Simulation summary

DFT-r2SCAN run on La₂Rh₁₂Si₇ (#174) finished: nearest neighbours (Rh–Si) = 2.29 Å, nearest neighbours (La–Rh) = 3.10 Å
r²SCAN+rVV10 run on InSe₂Zr (#12) finished: nearest neighbours (Zr–Se) = 2.69 Å, nearest neighbours (In–Se) = 3.13 Å
r²SCAN+rVV10 run on La6Sn2BiTe3 (C2/m) finished: nearest neighbours (La–Sn) = 3.19 Å, nearest neighbours (La–Bi) = 3.26 Å, nearest neighbours (La–Te) = 3.29 Å
r²SCAN+rVV10 run on BaK₂Se₄Th (#10) finished: nearest neighbours (Th–Se) = 2.88 Å, nearest neighbours (Ba–Se) = 3.21 Å, nearest neighbours (K–Se) = 3.25 Å
r²SCAN+rVV10 run on Au₂BaBiSb (#129) finished: nearest neighbours (Au–Sb) = 2.66 Å, nearest neighbours (Au–Bi) = 2.95 Å, nearest neighbours (Ba–Au) = 3.58 Å
DFT-r2SCAN run on Ru₅Si₂Zr₃ (#127) finished: nearest neighbours (Ru–Si) = 2.34 Å, nearest neighbours (Zr–Ru) = 2.74 Å, nearest neighbours (Zr–Si) = 2.80 Å
DFT-r2SCAN run on ClF₆K₂Sb (#1) finished: nearest neighbours (Sb–F) = 1.89 Å, nearest neighbours (K–F) = 2.73 Å, nearest neighbours (K–Cl) = 3.03 Å
DFT-r2SCAN run on Pt₇Ta (#12) finished: nearest neighbours (Ta–Pt) = 2.73 Å, nearest neighbours (Pt–Pt) = 2.75 Å
r²SCAN+rVV10 run on C₁₆H₁₂N₂ (#14) finished: nearest neighbours (C–H) = 1.08 Å, nearest neighbours (C–N) = 1.31 Å, nearest neighbours (C–C) = 1.39 Å
DFT-r2SCAN run on AcBaO₆Pu (#163) finished: nearest neighbours (Pu–O) = 2.00 Å, nearest neighbours (Ac–O) = 2.51 Å, nearest neighbours (Ba–O) = 2.72 Å
r²SCAN+rVV10 run on RbPbLaBr6 (P-31c) finished: nearest neighbours (La–Br) = 2.95 Å, nearest neighbours (Pb–Br) = 3.02 Å, nearest neighbours (Rb–Br) = 3.39 Å
DFT-r2SCAN run on N₈Na₃NpU₃ (#166) finished: nearest neighbours (Np–N) = 2.17 Å, nearest neighbours (U–N) = 2.27 Å, nearest neighbours (Na–N) = 2.70 Å
r²SCAN+rVV10 run on SrYb2SbBr3 (P4/mmm) finished: nearest neighbours (Sr–Br) = 3.04 Å, nearest neighbours (Yb–Br) = 3.04 Å, nearest neighbours (Yb–Sb) = 3.04 Å
DFT-r2SCAN run on Al₄Ga₅Zn (#12) finished: nearest neighbours (Ga–Al) = 2.63 Å, nearest neighbours (Zn–Al) = 2.70 Å
DFT-r2SCAN run on O₁₂P₄Ti (#15) finished: nearest neighbours (P–O) = 1.45 Å, nearest neighbours (Ti–O) = 1.90 Å
r²SCAN+rVV10 run on C13H13NO4 (C2) finished: nearest neighbours (C–H) = 1.08 Å, nearest neighbours (C–O) = 1.21 Å, nearest neighbours (O–N) = 1.22 Å, nearest neighbours (C–C) = 1.33 Å
DFT-r2SCAN run on AgBa₂O₄ (#139) finished: nearest neighbours (Ag–O) = 2.05 Å, nearest neighbours (Ba–O) = 2.63 Å
DFT-r2SCAN run on MnPt₁₄Rh (#38) finished: nearest neighbours (Pt–Pt) = 2.74 Å, nearest neighbours (Rh–Pt) = 2.74 Å, nearest neighbours (Mn–Pt) = 2.75 Å
DFT-r2SCAN run on HfIr₃Y₂ (#123) finished: nearest neighbours (Hf–Ir) = 2.79 Å, nearest neighbours (Y–Ir) = 2.94 Å
DFT-r2SCAN run on PrFe4As12 (Im-3) finished: nearest neighbours (Fe–As) = 2.35 Å, nearest neighbours (Pr–As) = 3.13 Å
DFT-r2SCAN run on hexagonal close-packed rhenium finished: nearest neighbours (Re–Re) = 2.74 Å
DFT-r2SCAN run on Al₂Pd₃Pt₃ (#47) finished: nearest neighbours (Pd–Pd) = 2.73 Å, nearest neighbours (Pt–Al) = 2.73 Å, nearest neighbours (Pd–Pt) = 2.74 Å
r²SCAN+rVV10 run on KCaIBr2 (Cmcm) finished: nearest neighbours (Ca–Br) = 2.90 Å, nearest neighbours (Ca–I) = 3.09 Å, nearest neighbours (K–Br) = 3.35 Å
DFT-r2SCAN run on SrMgGaSn2 (I-4m2) finished: nearest neighbours (Ga–Sn) = 2.88 Å, nearest neighbours (Mg–Sn) = 2.88 Å, nearest neighbours (Sr–Sn) = 3.55 Å
DFT-r2SCAN run on N₄NpRb₂U (#10) finished: nearest neighbours (U–N) = 2.25 Å, nearest neighbours (Np–N) = 2.29 Å, nearest neighbours (Rb–N) = 3.05 Å
DFT-r2SCAN run on Co₃B (tricobalt boride) (#82) finished: nearest neighbours (Co–B) = 2.10 Å
r²SCAN+rVV10 run on C₈H₂₀S₂Si₂ (#2) finished: nearest neighbours (C–H) = 1.09 Å, nearest neighbours (C–S) = 1.81 Å, nearest neighbours (Si–C) = 1.86 Å
DFT-r2SCAN run on Al₂Ir₂MnTi₂Zn (#115) finished: nearest neighbours (Ti–Ir) = 2.58 Å, nearest neighbours (Ti–Mn) = 2.58 Å, nearest neighbours (Ir–Al) = 2.59 Å, nearest neighbours (Mn–Al) = 2.59 Å, nearest neighbours (Zn–Al) = 2.65 Å
DFT-r2SCAN run on Al₃La₁₀Ru (#194) finished: nearest neighbours (La–Ru) = 2.89 Å, nearest neighbours (La–Al) = 3.23 Å
DFT-r2SCAN run on MgNb₂O₁₂Pb₄Ti (#25) finished: nearest neighbours (Ti–O) = 1.82 Å, nearest neighbours (Nb–O) = 1.87 Å, nearest neighbours (Mg–O) = 2.03 Å, nearest neighbours (Pb–O) = 2.34 Å
DFT-r2SCAN run on La2RhAuGa (P21/m) finished: nearest neighbours (Rh–Ga) = 2.50 Å, nearest neighbours (Au–Ga) = 2.72 Å, nearest neighbours (La–Rh) = 2.89 Å
r²SCAN+rVV10 run on Tl4Nd3BiS8 (R-3m) finished: nearest neighbours (Bi–S) = 2.84 Å, nearest neighbours (Nd–S) = 2.84 Å, nearest neighbours (Tl–S) = 3.22 Å